Computed values

formula	symmetry	theory	remark	maximum zone-center phonon frequency (no LO-TO splitting) [cm-1]
titanium cobalt silicide TiCo₂Si	Fm3̄m	HSE06 hybrid DFT	without LO-TO splitting	315